Calculated properties

HISS gives the (100) surface of In5P2AsSb2 [Imm2] (6.5 Å film) (remark: doubtful: it includes the strain energy of another functional's geometry) a surface energy σ of 0.61 J m⁻². r²SCAN gives an Ag(Cu) center in rhombohedral LaCuO3 (1 in 8) an average DOS within approximately ±0.4 eV of the Fermi level of 0.243 states/eV per atom. PBEsol+DMFT gives a neutral O vacancy (next to 2 In and 1 Sb) in MoIn2SbO8 [Cmmm] (24-atom cell) (remark: not the ground state) a largest local d moment surviving at long times in the paramagnet of 0.811 μB and a largest equal-time local magnetic moment of any d shell of 1.637 μB. LDA gives the (110) facet of tetragonal MnRu5Al4 [P4/mmm] (6.3 Å film) a net magnetization of 0.25 μB per atom.